Computed values

1. Hf2Zr3BN4 in C2/m, #12: AM05 density of states within about 0.4 eV of the Fermi level 0.264 states/eV per atom
2. MnGeTe3 in R-3, #148, nanosheet, 1 layer thick: HSE12 largest spin moment on one atom 4.500 μB
3. Fe5Rh, (100) film, about 13 Å thick, with Ni for the outermost Fe: hybrid DFT (HSE06) work function 4.08 eV
4. CdZn2Te3 in Cmc21, (100) surface, 6.6 Å film: HSEsol electron affinity 3.22 eV
5. WMo8 in I4/mmm, #139: DFT-PBEsol bulk modulus 285 GPa
6. LaYCu2Si2(11-20) surface in P-3m1, #164, t_film = 4.1 Å: AM05 (remark: doubtful: the cells may differ in a second way, such as a distortion that only some of them made, so their differences needn't come from the stated change) work function 2.54 eV
7. BaIr2Sn2 in Cmme, #67, point defect Ge_Sn (4-fold site), 1/12 substitution: DFT-PBEsol substitution energy -0.02 eV
8. AgInSn2 in P4/mmm, #123, point defect Pb_Ag, 1/9 substitution: r²SCAN+SOC (remark: doubtful: it includes the strain energy of another functional's geometry) substitution energy 0.30 eV
9. alpha-tungsten trioxide in P4/ncc, #130, point defect Ti_W, 1/8 substitution: MS-PBEl calculated widest gap near the Fermi level 0.575 eV, calculated gap between filled and empty levels 0.000 eV [expt.: undoped WO3 (P21/c): band gap 2.7 eV]
10. Cs2ZnSnTe4 in I-42m, #121, point defect Ga_Sn, 1/4 substitution: DFT (LDA) (remark: doubtful: it includes the strain energy of another functional's geometry) substitution energy 0.26 eV
11. Sc3Pd2NiSn3 in P31m: DFT-PBEsol density of states within about 0.4 eV of the Fermi level 0.393 states/eV per atom
12. BaPdZnSb2 in P4/nmm, #129: DFT-PBEsol energy of formation -0.71 eV per atom